| formula | space group | case | functional | remark | e²qQ/h (⁹¹Zr) [MHz] | η | N↑ − N↓ in the atom's Voronoi cell [electrons] | spin-up minus spin-down s occupation in the atom's PAW sphere [electrons] | p-projected spin magnetization within the atom's PAW sphere [electrons] | d-projected spin magnetization within the atom's PAW sphere [electrons] |
|---|---|---|---|---|---|---|---|---|---|---|
| monoclinic ZrO₂ | P2₁/c, #14 | Sc_Zr, charge 0, spin 1/2, about C1 symmetry, nucleus: Zr with 7 O at 2.04 to 2.24 Å, 2.17 Å from the atom with the most spin | HSE06 hybrid DFT | a lower, rearranged state exists | 10.6 | 0.88 | -0.014 | -0.003 | -0.001 | -0.011 |